Simulation summary

Crystal  Space group  Case  Theory  Remark  Result
aqueous conversion of [LaF3(OH)(H2O)3]⁻ (distorted capped trigonal prismatic, singlet) to [LaF3(OH)]⁻ (tetrahedral, singlet)  -  reaction balanced with liquid water  ωB97M-V/SMD//B3LYP-D4 with no outer waters  not checked against measurements  standard Gibbs free energy change at 25 °C -19.4 kJ mol⁻¹
PF adsorbate on Mo(110)  -  -  rev-vdW-DF2  some starts fell apart, so it may be short-lived  shortest adsorbate-to-substrate P–Mo bond distance 2.36 angstrom; d(F–P) in the adsorbate 1.62 angstrom
glassy InGaZnO₄  -  In atom (with a share of the trapped electrons; neighbours O at 2.07 and 2.19 Å; nearest metal Zn at 2.67 Å; 1.97 Å from the defect) at an O vacancy holding one H (charge -1; as H on metal; the missing O was bonded to 3 In and 1 Zn; nearest metals Zn at 1.6 Å, In at 2.0 Å, In at 2.3 Å, In at 2.5 Å and Ga at 3.6 Å)  DFT (r2SCAN)  such values missed their lab check, which had only other elements; a learned potential made the glass; metals trap two of the electrons, and in HSE06 such forms are almost never as stable as charge +1; the sign means little, as η is near 1  ¹¹⁵In nuclear quadrupole coupling constant (C_Q) 530 MHz; quadrupolar asymmetry parameter ηQ 0.94
Ge-doped GaN (P63mc, 6.25% of Ga sites substituted, 2.7×10²¹ cm⁻³)  -  periodically repeated neutral dopants, lattice constants fixed at the undoped r2SCAN values, no SOC  DFT (r2SCAN)  the same calculation in HSE06 missed its lab check  m_opt,∥c (undoped host, RBA, matched electron concentration) 0.593 m_0; optical effective mass perpendicular to the c axis (undoped host, rigid bands, same electron concentration) 0.663 m_0
Cl-covered Ir(111) (5.9 Cl atoms per nm² on the terrace)  -  etch step *IrCl3 + *Cl → IrCl4(g) (the Ir is an adatom, and takes Cl from the terrace), surface unit cell of 1.02 nm²  r2SCAN+rVV10  not checked against measurements; the open-shell product is less sure  energy of reaction with the products at infinite separation 4.52 eV; energy change on desorption of the gaseous product 4.08 eV; desorption energy of the gaseous product from its lowest adsorbed form found 4.60 eV
first intermediate in the aqueous cleavage of the P-O bond of PO(OH)2-OSi(OH)3 (a cluster model of phosphosilicate glass) by water  -  3 further explicit waters, in pure water, associative path; at this point: adduct  B3LYP-D4/C-PCM  -  internuclear distance of the scissile P–O bond to the leaving group 1.809 angstrom
amorphous In-Ga-Zn-O (In:Ga:Zn = 1:1:4)  -  O atom (bonded to 1 Ga and 2 Zn; 3.99 Å from the defect) at an O vacancy (charge 0; the missing O was bonded to 1 In and 3 Zn; nearest metals Zn at 1.5 Å, Zn at 1.7 Å, In at 1.9 Å, Zn at 2.5 Å and Zn at 3.6 Å)  DFT (r2SCAN)  not checked against measurements; a learned potential made the glass; with the core hole its sign may differ  initial-state O 1s binding energy relative to the average for oxygen in the defect-free film -0.50 eV; initial-state ΔBE(O 1s) vs. the same atom without the defect -0.02 eV
β-Si₃N₄  P6₃/m  hafnium dopant on a silicon site, charge -1, spin 1/2, about Cs symmetry, nucleus: Si with 4 N at 1.68 to 1.78 Å, 2.9 Å from the atom with the most spin, mean of 2 alike  PBEsol on HSE06 geometries  the isotropic part lacks core polarization  isotropic hyperfine constant a(²⁹Si) -4.67 MHz; ²⁹Si anisotropic HFCC A_aniso (A∥ = A_iso + 2A_aniso) -6.87 MHz
α-cristobalite SiO₂(101) at a single-silanol coverage of 4.9 groups/nm²  -  etch step (*O)3SiF + HCl(g) + H2O(g) → (*O)2SiClF + *OH + H2O(g) (HCl breaking the Si-O back bond, with H2O as the proton's relay), 1.63 nm² supercell  r2SCAN+rVV10  -  ZPE correction to the transition-state energy relative to the separated reactants 0.21 eV; ΔE_ZPE (coadsorption of both molecules, before reaction) 0.15 eV; zero-point correction ΔE_ZPE to the energy of reaction from isolated reactants to isolated products 0.13 eV
hydrogen interstitial defect in amorphous In-Ga-Zn oxide of metal composition In:Ga:Zn = 2:1:3  -  162-atom cell, configuration 3, Fermi energy at the conduction band edge, ½H₂ reference  DD-PBE0  a learned potential made the glass; not checked against measurements  formation energy E^f[X^q] of the lowest-energy site, q = +1 -0.69 eV; most-stable-site formation energy (charge -1, only hydridic H counted at -1) 0.30 eV
C_Se point defect in suspended monolayer 2H-MoSe₂  -  -  rev-vdW-DF2  such values missed their lab check  acceptor level (0/-1) above Ev 1.15 eV; acceptor level (0/-1) below Ec 0.34 eV; vacuum-referenced (0/-1) charge transition level -4.38 eV; double acceptor level (-1/-2) above Ev 2.01 eV; double acceptor level (-1/-2) below Ec -0.52 eV; vacuum-referenced (-1/-2) charge transition level -3.52 eV
thermal ALD of Ru on Ru(101̄5) using Ru(acac)3 and O₃  -  doses: 10 Pa for 2 s then 100 Pa for 10 s, with 5 s purges, acac: acetylacetonate  a mean-field microkinetic model on r2SCAN+rVV10//rev-vdW-DF2 (worse than guessing on published processes)  this model missed its lab check; every site acts as a step edge in the model; the precursor already loosens a ligand as it lands; the model has no sink for the precursor's carbon, so any that stays limits growth; saturation is unsure, as dense layers rebuild the surface; no growth of Ru, with solid RuO2 favoured; that may be false, as this functional puts deposition too far uphill  net growth per cycle of ruthenium at a deposition temperature of 100 °C 0.00 atoms/nm²
wurtzite AlN co-doped with Zn (8.33% of cation sites) and Hf (8.33% of cation sites)  -  (0001) thin film under -1% biaxial strain, one quasirandom Al₄₀Zn₄Hf₄N₄₈ supercell  DFT (r2SCAN)  the same calculation in r2SCAN+rVV10 missed its lab check  kt2 (electromechanical coupling) 6.2 %
free-standing (001) nanosheet of β-Ga₂O₃ (C2/m) containing 6 layers of cations  -  hkl for a 12.2 × 3.0 × 5.8 Å cell, 2×1 in-plane cell, +4 H₂O per face per 37 Å²  one-shot HSE06 on r2SCAN+rVV10 orbitals and geometries  not checked against measurements; some molecules are loosely bound and turn easily; sensitive to the arrangement of H; the k-mesh can miss a band edge  depth of the bulk conduction band minimum below the mean vacuum level of the two faces 4.06 eV
germanium-doped Hf₀.₅Zr₀.₅O₂ in the polar Pca2_1 phase, Ge on 6.25% of cation sites  -  (111) thin film under +2% biaxial strain, one quasirandom Hf₁₅Zr₁₅Ge₂O₆₄ supercell  r2SCAN+rVV10  -  mean Bader net atomic charge on germanium 2.52 e; mean Bader net atomic charge on hafnium 2.73 e; mean Bader net atomic charge on zirconium 2.69 e; mean Bader net atomic charge on oxygen -1.35 e
gas-phase reaction CoCp(CO) + Si(OH)(OSiH3)3 → CoH(OSi(OSiH3)3)Cp(CO)  -  second reactant: a molecular model of a lone silanol; surface modeled: silica  ωB97X-D3(BJ)  -  entropy of reaction at 298 K and 1 bar -234.8 J/(mol K); ZPE contribution to the enthalpy of reaction 4.8 kJ mol⁻¹